[r2SCAN] KTlNb2O6 (potassium thallium niobium oxide) [R3m]: net magnetic moment μ = 0.00 Bohr magnetons per atom
[r²SCAN+D4] AuICl2 [C2/m]: net magnetic moment μ = 0.00 Bohr magnetons per atom
[r2SCAN] RhS2 [Pa-3] (remark: the magnetic order is undecided): net magnetic moment μ = 0.00 Bohr magnetons per atom
[r2SCAN] LiC2O2 [I-4]: net magnetic moment μ = 0.00 Bohr magnetons per atom
[r²SCAN+rVV10] LiAlF4 (lithium aluminum fluoride) [Cmmm]: net magnetic moment μ = 0.00 Bohr magnetons per atom
[r²SCAN+D4] orthorhombic SiSe2: net magnetic moment μ = 0.00 Bohr magnetons per atom
[r2SCAN] Nb3N4 (niobium nitride) [Pm-3m]: net magnetic moment μ = 0.00 Bohr magnetons per atom
[HSE06] MgAl2Se4 [Fd-3m]: net magnetic moment μ = 0.00 Bohr magnetons per atom
[r²SCAN+rVV10] CaAl2P2 (calcium aluminum phosphide) [R-3m]: net magnetic moment μ = 0.00 Bohr magnetons per atom
[r²SCAN+rVV10] AlGe2HTe [P3m1]: net magnetic moment μ = 0.00 Bohr magnetons per atom
[BEEF-vdW] SrReN3 [Cc]: net magnetic moment μ = 0.00 Bohr magnetons per atom
[r²SCAN+rVV10] LaPaN2Se [P3m1]: net magnetic moment μ = 0.00 Bohr magnetons per atom
[r2SCAN] LiPt3Cd2H (lithium platinum cadmium hydride) [P4/mmm]: net magnetic moment μ = 0.00 Bohr magnetons per atom
[r²SCAN+rVV10] intermetallic Li5Bi6 [Immm]: net magnetic moment μ = 0.00 Bohr magnetons per atom
[r2SCAN] ZnIn2P2O7 [P-421m]: net magnetic moment μ = 0.00 Bohr magnetons per atom
[r2SCAN] KCuPtS3 [Cmcm]: net magnetic moment μ = 0.00 Bohr magnetons per atom